Computed values

transition-state theory on r2SCAN+rVV10 run on amorphous SiO2 with 4.1 OH per nm², reaction [C4H12NSi]* + Ru(acac)2(CO)2 → [C4H12NSi]Ru(acac)2(CO)* + CO (Ru(acac)2(CO)2 = bis(acetylacetonato)dicarbonylruthenium) at a full inhibitor layer of bis(dimethylamino)dimethylsilane (bound by SiMe2(NMe2)2 + H* → SiC4H12N* + C2H7N; 2.1 per nm²), 1.45 nm² cell, gas at 10 Pa (remark: not checked against measurements; one patch of a glass that a learned potential made; the slab has a lower form; with estimated vibrations) finished: log10 of the net rate per site in s⁻¹, ignoring competing reactions (150 °C) = -21.7, log10 of the net rate per site in s⁻¹, ignoring competing reactions (250 °C) = -18.3, log10 of the net rate per site in s⁻¹, ignoring competing reactions (350 °C) = -16.0
transition-state theory on rev-vdW-DF2//r2SCAN+rVV10 run on bare W(110), reaction MoCl5 → MoCl4* + Cl* at a full inhibitor layer of 1-hexene (bound by BuCHCH2 → C6H11* + ½ H2; 3.4 per nm²), 1.48 nm² cell, gas at 10 Pa (remark: not checked against measurements; from a constrained structure, not a true saddle; other bonds change too; the adsorbed precursor is ionized, so this holds only at about one per cell; the inhibitors move aside, over an unknown barrier; the rate leaves out the wait in a deeper state, so may be far too fast; the top may be a constrained point on the way into the layer; with estimated vibrations) finished: log10 of the net rate per site in s⁻¹, ignoring competing reactions (250 °C) = 3.5, log10 of the net rate per site in s⁻¹, ignoring competing reactions (400 °C) = 4.1, log10 of the net rate per site in s⁻¹, ignoring competing reactions (550 °C) = 3.9